Calculated properties

The P-H pair (P$_\text{Si}$–H$_\text{i}$) in zircon-type hafnium orthosilicate (charge -2, atom: Si with 1 H at 1.55 Å, 4 O at 1.73 to 1.78 Å and 1 P at 2.30 Å, 1.5 Å from the defect) was studied in PBEsol ΔSCF on r2SCAN geometries (remark: such values missed their lab check; the frozen core may make Si's shifts 10 to 20% too large), where its Si 2p core-level shift (CLS) referenced to the ideal bulk crystal equals -1.51 eV.
Within PBEsol ΔSCF on r2SCAN geometries, the Ga-Pt pair (Ga$_\text{Si}$–Pt$_\text{Si}$) in diamond cubic silicon (charge -1, atom: Si with 3 Si at 2.32 to 2.36 Å and 1 Pt at 2.33 Å, 2.3 Å from the defect) (remark: such values missed their lab check; the ground state's spin is unsure; one k-point can split like atoms by about 0.3 eV; the frozen core may make Si's shifts 10 to 20% too large) is found to have a Si 2p core-level shift (CLS) referenced to the ideal bulk crystal of -0.86 eV.
A Si atom (bonded to 1 H at 1.48 Å and 4 N at 1.79 to 2.08 Å; bonded to the added H; 1.3 Å into the amorphous Si3N4 from the interface at the N face (000-1) of GaN) at interstitial H (charge -1; 1.0 Å into the amorphous Si3N4 from the interface at the N face (000-1) of GaN) in a stack of Si$_3$N$_4$/GaN structure with polar interfaces was studied in HSE06 ΔSCF (remark: atoms' shifts narrowly missed their lab check; one small model of the interface; the frozen core made Si's shifts 12% too large in test molecules), where its Si 2p chemical shift relative to the same atom in the absence of the defect equals -1.26 eV.
Within PBEsol ΔSCF on HSE06 geometries, a Si atom (bonded to 3 C at 1.85 to 1.88 Å and 1 P at 2.18 Å; bonded to the added P; 1.4 Å into the 4H-SiC from the interface at the C face (000-1) of 4H-SiC) at a C dangling bond (backed by three Si) with P in place of the C (charge 0; 0.3 Å into the 4H-SiC from the interface at the C face (000-1) of 4H-SiC) in a stack of SiO$_2$ on polar 4H-SiC surfaces (remark: atoms' shifts narrowly missed their lab check; one small model of the interface; the frozen core made Si's shifts 12% too large in test molecules) is found to have a Si 2p chemical shift relative to the same atom in the absence of the defect of -0.11 eV, a Si 2p binding-energy shift excluding final-state screening, vs. the same atom with no defect of 0.02 eV and a final-state (screening) contribution to the Si 2p binding energy shift relative to the same atom in the defect-free structure of -0.13 eV.
Within r2SCAN ΔSCF on HSE06 geometries, a Si atom (bonded to 4 N at 1.69 to 2.03 Å; 2.9 Å from the defect's centre; 5.2 Å into the amorphous Si3N4 from the other interface) at an N vacancy (charge +1; 5.8 Å into the amorphous Si3N4 from the interface) in a stack of SiO$_2$/Si$_3$N$_4$ (remark: atoms' shifts narrowly missed their lab check; one small model of the interface; atoms move off their sites; a lower structure may be missing; the frozen core made Si's shifts 12% too large in test molecules) is found to have a Si 2p chemical shift relative to the same atom in the absence of the defect of 0.58 eV.
Within PBEsol ΔSCF on HSE06 geometries, a Si atom (bonded to 3 O at 1.59 to 1.64 Å and 1 F at 1.62 Å; bonded to the added F; 0.5 Å into the amorphous SiO2 from the interface) at an O vacancy with added H and F (charge +2; 0.9 Å into the amorphous InGaZnO4 from the interface) in a stack of model 2 of an amorphous SiO$_2$ film on amorphous InGaZnO$_4$ (remark: atoms' shifts narrowly missed their lab check; one small model of the interface; the frozen core made Si's shifts 12% too large in test molecules) is found to have a Si 2p XPS peak shift toward higher binding energy from the average position inside the amorphous SiO$_2$ before the defect is introduced of 1.27 eV, an initial-state (IS) core-level shift ΔE$_{IS}$ of Si 2p, with the mean binding energy inside the defect-free amorphous SiO$_2$ taken as zero of 1.50 eV and a final-state contribution to the Si 2p core-level shift relative to the mean line inside defect-free amorphous SiO$_2$ of -0.23 eV.
Within LAK ΔSCF on r2SCAN geometries, a Si atom (bonded to 3 O at 1.61 to 1.67 Å and 1 Si at 2.41 Å; 1.5 Å from the defect's centre; 4.2 Å into the amorphous SiO2 from the electrode's outer plane) at an O vacancy (4.1 Å into the amorphous SiO2 from the electrode's outer plane) in a stack of MIM capacitor with TiN(001) electrodes, amorphous HfO$_2$ and amorphous SiO$_2$ dielectrics and 1.7 added O per nm² (remark: atoms' shifts narrowly missed their lab check; one small model of the interface; the stack has a lower, rebuilt form; the shift's zero is unsure by a few tenths of an eV; the frozen core made Si's shifts 12% too large in test molecules) is found to have a Si 2p core-level shift relative to the mean binding energy 3 to 5.5 Å from the metal in defect-free amorphous SiO$_2$ of -0.20 eV.
Within r2SCAN ΔSCF, C on Si's site next to vanadium (V, which isn't a vacancy) on Si's site in 4H-SiC (P63mc) (4H polytype, charge +1, on the Si site with 4 C at 1.88 to 1.89 Å and the Si site with 4 C at 1.89 to 1.90 Å, atom: Si with 4 C at 1.87 to 1.92 Å, 3.0 Å from the defect) (remark: such values missed their lab check; the frozen core may make Si's shifts 10 to 20% too large) is found to have a Si 2p XPS chemical shift vs. the equivalent site in the defect-free crystal of 0.47 eV, a Si 2p BE shift referenced to the mean over Si sites in the pristine host of 0.45 eV, an initial-state term of ΔE$_B$(Si 2p) (defective minus perfect crystal, same site) of 0.53 eV and a screening contribution to the Si 2p binding-energy shift with respect to the corresponding site in the pristine crystal of -0.06 eV.
C on As's site next to Si on Ga's site in zinc-blende GaAs (F-43m) (charge 0, atom: Si with 1 C at 1.90 Å and 3 As at 2.45 Å, part of the defect) was studied in HSE06 ΔSCF on r2SCAN geometries (remark: such values missed their lab check; one k-point can split like atoms by about 0.3 eV; the frozen core may make Si's shifts 10 to 20% too large), where its Si 2p binding energy minus that of silicon substituting for gallium in charge state +1 equals -0.18 eV.
Within PBEsol ΔSCF on HSE06 geometries, a Si atom (bonded to 1 O at 1.70 Å, 1 Si at 2.42 Å and 1 Ge at 2.47 Å; 0.0 Å from the defect's centre; at the Si0.5Ge0.5/SiO2 interface at the channel's lower face) at a Si dangling bond (backed by one Ge, one O and one Si) (charge -1; at the Si0.5Ge0.5/SiO2 interface at the channel's lower face) in a stack of HfO$_2$/SiO$_2$ on (001) Si$_{0.5}$Ge$_{0.5}$ coherently strained to silicon (remark: atoms' shifts narrowly missed their lab check; one small model of the interface; the alloy is an ordered stand-in; the frozen core made Si's shifts 12% too large in test molecules) is found to have a Si 2p chemical shift relative to the same atom in the absence of the defect of -1.26 eV, a Si 2p binding-energy shift excluding final-state screening, vs. the same atom with no defect of -1.00 eV and a final-state (screening) contribution to the Si 2p binding energy shift relative to the same atom in the defect-free structure of -0.26 eV.
Within HSE06 ΔSCF, a Si atom (bonded to 1 H at 1.70 Å and 4 Si at 2.35 to 2.54 Å; bonded to the added H; 0.9 Å into the Si from the interface) at interstitial H (charge -1; 1.9 Å into the Si from the interface) in a stack of fully strained Si on Si$_{0.75}$Ge$_{0.25}$(001) (remark: atoms' shifts narrowly missed their lab check; one small model of the interface; the frozen core made Si's shifts 12% too large in test molecules) is found to have a Si 2p chemical shift relative to the same atom in the absence of the defect of -0.44 eV.
A Si atom (bonded to 1 H at 1.48 Å, 1 N at 1.71 Å and 2 Si at 2.32 to 2.33 Å; bonded to the added H; 1.3 Å into the Si from the interface) at interstitial H (charge +1; 0.1 Å into the Si from the interface) in a stack of (001)Si/Si$_4$O$_5$N$_2$ structure was studied in HSE06 ΔSCF (remark: atoms' shifts narrowly missed their lab check; one small model of the interface; includes a wider rearrangement of the stack; atoms move off their sites; the frozen core made Si's shifts 12% too large in test molecules), where its Si 2p chemical shift relative to the same atom in the absence of the defect equals -0.63 eV.
Within r2SCAN ΔSCF on HSE06 geometries, a Si atom (bonded to 3 Si at 2.34 to 2.48 Å; 2.0 Å from the defect's centre; 7.7 Å into the Si0.5Ge0.5 from the other interface) at a Ge vacancy (charge 0; 7.8 Å into the Si0.5Ge0.5 from the interface) in a stack of commensurately grown Si$_{0.5}$Ge$_{0.5}$ on the (001) surface of silicon (remark: atoms' shifts narrowly missed their lab check; one small model of the interface; the frozen core made Si's shifts 12% too large in test molecules) is found to have a Si 2p chemical shift relative to the same atom in the absence of the defect of -0.07 eV.
Within PBEsol ΔSCF on HSE06 geometries, a Si atom (bonded to 1 O at 1.64 Å and 3 Si at 2.35 to 2.38 Å; bonded to the added O; 1.1 Å into the Si from the interface) at an N dangling bond (backed by two Si) with O in place of the N (charge 0; 0.1 Å into the amorphous SiO2 from the interface) in a stack of nitrided SiO$_2$ film on the Si(110) substrate (remark: atoms' shifts narrowly missed their lab check; one small model of the interface; the frozen core made Si's shifts 12% too large in test molecules) is found to have a Si 2p chemical shift relative to the same atom in the absence of the defect of 0.42 eV, a Si 2p binding-energy shift excluding final-state screening, vs. the same atom with no defect of 0.40 eV and a final-state (screening) contribution to the Si 2p binding energy shift relative to the same atom in the defect-free structure of 0.02 eV.
A Si atom (bonded to 2 O at 1.61 to 1.68 Å, 1 N at 1.80 Å and 1 Si at 2.48 Å; 1.4 Å from the defect's centre; 0.8 Å into the amorphous SiO2 from the interface) at an O vacancy (charge 0; 1.4 Å into the amorphous SiO2 from the interface) in a stack of SiO$_2$ film on the GaN(1$\bar{1}$00) substrate was studied in PBEsol ΔSCF on HSE06 geometries (remark: atoms' shifts narrowly missed their lab check; one small model of the interface; the frozen core made Si's shifts 12% too large in test molecules), where its Si 2p XPS peak shift toward higher binding energy from the average position inside the amorphous SiO$_2$ before the defect is introduced equals -1.27 eV, its initial-state (IS) core-level shift ΔE$_{IS}$ of Si 2p, with the mean binding energy inside the defect-free amorphous SiO$_2$ taken as zero equals -0.16 eV and its final-state contribution to the Si 2p core-level shift relative to the mean line inside defect-free amorphous SiO$_2$ equals -1.11 eV.